Calculated properties

HSE06 predicts that interstitial hydrogen near the interface between amorphous Al2O3 and the underlying amorphous In3GaZn2O8 (distance to interface 1 = 3.2 Å, in a-Al2O3, CN(O) = 1 at q = +1, CN(Al) = 2 and CN(Zn) = 1 at q = -1) (remark: one site in one model) has a net spin moment (charge state 0) of 1 μB, an intrinsic atomic orbital (IAO) charge of the H atom (charge state 0) of 0.08 e and a largest Hirshfeld spin of one atom, on H (charge state 0) of 0.54 μB.
HSE06 predicts that I_Se in free-standing monolayer 1T-PtSe2 (remark: such sites, shapes and spins missed their lab check) has a net spin moment (charge +1) of 0.0 μB, a distance from the I atom to its nearest neighbour, Pt (charge +1) of 2.74 Å, a Bader charge of the I atom (charge +1) of 0.07 e, a net spin moment (charge 0) of 1 μB, a distance from the I atom to its nearest neighbour, Pt (charge 0) of 2.72 Å and a Bader charge of the I atom (charge 0) of -0.04 e.
HSE06 predicts that O vacancy with added N near the amorphous Al2O3/amorphous InGaZnO4 interface (at a depth of 1.2 Å in amorphous Al2O3 from interface 1) (remark: one site in one model) has a net spin moment (charge state +1) of 0.00 μB, a length of the N atom's shortest bond, to O (charge state +1) of 1.45 Å and an intrinsic atomic orbital (IAO) charge of the N atom (charge state +1) of -0.65 e.
HSE06 gives interstitial hydrogen near the interface between amorphous HfO2 and the underlying amorphous In2O3 (distance to interface 2 = 5.4 Å, in a-HfO2, CN(O) = 1 at q = +1, CN(Hf) = 2 at q = -1) (remark: one site in one model) a net spin moment (charge state +1) of 0.00 μB, a length of the H atom's shortest bond, to O (charge state +1) of 0.974 Å and an intrinsic atomic orbital (IAO) charge of the H atom (charge state +1) of 0.36 e.
HSE06 predicts that an adatom of Au on free-standing monolayer 2H-WSe2 (remark: such sites, shapes and spins missed their lab check) has a net spin moment (charge +1) of 0.0 μB, a distance from the Au atom to its nearest neighbour, Se (charge +1) of 2.72 Å, a height of the Au atom above the sheet's outer atomic plane (charge +1) of 1.96 Å, a Bader charge of the Au atom (charge +1) of 0.25 e, a net spin moment (charge 0) of 1 μB and a distance from the Au atom to its nearest neighbour, Se (charge 0) of 2.61 Å.
HSE06 gives H adsorbed on free-standing single-layer 2H-MoTe2 (remark: the same atoms are lower as another defect; the spin is unsure; may be a broken-symmetry spin state; such sites, shapes and spins missed their lab check) a net spin moment (charge -1) of 0.0 μB.
HSE06 gives a C vacancy near the SiO2/4H-SiC interface, with SiO2 on both polar faces (C-terminated (000-1) 4H-SiC/SiO2 interface 2, site 3.1 Å from it on the 4H-SiC side, bonded to 4 Si) (remark: one site in one model) a net spin moment (charge state +2) of 0.00 μB and a shortest distance across the vacancy, Si-Si (charge state +2) of 3.15 Å.
HSE06 predicts that interstitial H near the interface of Al2O3 on As-terminated In0.5Ga0.5As(001) (within the In0.5Ga0.5As layer, 1.2 Å from In0.5Ga0.5As–Al2O3 interface 2 at that layer's lower (001) face, As termination, bonding to 1 As at net charge +1 and 1 As at -1) (remark: one site in one model) has a net spin moment (charge state -1) of 0.00 μB, a length of the H atom's shortest bond, to As (charge state -1) of 1.528 Å and an intrinsic atomic orbital (IAO) charge of the H atom (charge state -1) of 0.01 e.
HSE06+D3(BJ) gives an O dangling bond (backed by one Hf) near the interface of amorphous HfO2 on monolayer WSe2 (at a depth of 1.3 Å in amorphous HfO2 from interface 1) (remark: one site in one model) a net spin moment (charge state 0) of 1 μB, a length of the O atom's shortest bond, to Hf (charge state 0) of 1.998 Å, an intrinsic atomic orbital (IAO) charge of the O atom (charge state 0) of -0.46 e and a largest Hirshfeld spin of one atom, on O (charge state 0) of 0.90 μB.
HSE06 gives Zn_Ga defect in a free-standing GaSe monolayer (remark: such sites, shapes and spins missed their lab check) a net spin moment (charge +1) of 0.0 μB, a distance from the Zn atom to its nearest neighbour, Se (charge +1) of 2.37 Å, a Bader charge of the Zn atom (charge +1) of 0.79 e, a net spin moment (charge 0) of 1 μB, a distance from the Zn atom to its nearest neighbour, Se (charge 0) of 2.43 Å and a Bader charge of the Zn atom (charge 0) of 0.65 e.
HSE06 predicts that an O vacancy near the interface of amorphous ZrO2 on amorphous Al2O3 (0.6 Å into the amorphous ZrO2 from interface 2, at a site bonded to 1 Al + 3 Zr) (remark: one site in one model) has a net spin moment (charge state 0) of 0.00 μB and a shortest distance across the vacancy, Al-Zr (charge state 0) of 3.06 Å.
HSE06 predicts that free-standing 2H-WS2 monolayer with In at the S site (remark: such sites, shapes and spins missed their lab check) has a net spin moment (charge +1) of 0.0 μB, a distance from the In atom to its nearest neighbour, W (charge +1) of 3.62 Å, a Bader charge of the In atom (charge +1) of 0.69 e, a net spin moment (charge 0) of 1 μB, a distance from the In atom to its nearest neighbour, W (charge 0) of 3.42 Å and a Bader charge of the In atom (charge 0) of 0.58 e.